Crystal  Symmetry  Case  Method  Isotropic ¹³C hyperfine coupling a [MHz]  Axial ¹³C hyperfine coupling b (A∥ = a + 2b) [MHz]  Net spin on the atom (in its Voronoi cell) [electrons]
4H-carborundum  P6_3mc  N_i, 4H polytype, charge 0, spin 1/2, about Cs symmetry, nucleus: C with 4 Si at 1.85 to 1.90 Å, 2.78 Å from the atom with the most spin, mean of 4 alike  DD-PBE0 on HSE06 geometries  16.5  2.74  0.025